Simulation summary

According to r²SCAN and HSE06, europium(II) tetraborate [Pmn2$_1$] (remark: signs depend on the cell's orientation) has a piezoelectric tensor component e$_{15}$ of -0.35 C/m², a piezoelectric tensor component e$_{24}$ of -0.10 C/m², a piezoelectric tensor component e$_{31}$ of -0.68 C/m², a piezoelectric tensor component e$_{32}$ of -0.57 C/m² and a piezoelectric tensor component e$_{33}$ of -0.05 C/m².
At the r²SCAN level, AlNOSr [Pca2$_1$] (remark: signs depend on the cell's orientation) shows a piezoelectric tensor component e$_{15}$ of -0.32 C/m², a piezoelectric tensor component e$_{24}$ of -0.41 C/m², a piezoelectric tensor component e$_{31}$ of -0.55 C/m², a piezoelectric tensor component e$_{32}$ of -0.63 C/m² and a piezoelectric tensor component e$_{33}$ of 0.76 C/m².
At the r²SCAN+rVV10 and r²SCAN level, AsInS$_4$ [I$\bar{4}$] (remark: signs depend on the cell's orientation) shows a piezoelectric tensor component e$_{14}$ of 0.00 C/m², a piezoelectric tensor component e$_{15}$ of -0.03 C/m², a piezoelectric tensor component e$_{31}$ of -0.19 C/m² and a piezoelectric tensor component e$_{36}$ of -0.24 C/m².
According to r²SCAN, IrSnV [F$\bar{4}$3m] (remark: signs depend on the cell's orientation) has a piezoelectric tensor component e$_{14}$ of -2.01 C/m².